DFT results

Compound & Symmetry & Method & Result \\
\hline
BaTaAsO2 & P4/mmm & LDA (VWN) & electronic density of states near the Fermi level (within about 0.2 eV) 0.216 states/eV per atom \\
GdNiAl3 & I4mm & PBEsol & electronic density of states near the Fermi level (within about 0.2 eV) 0.501 states/eV per atom; spin polarisation of the electronic states near the Fermi level -11.07 %; largest atomic spin magnetic moment 6.833 μ_B \\